Calculated properties

With r²SCAN, we obtain for PbB6O4N4 in C2 a net magnetic moment of 0.00 μB per atom.

With r²SCAN, we obtain for MnTh2N4 in I4/mmm a net magnetic moment of 0.00 μB per atom.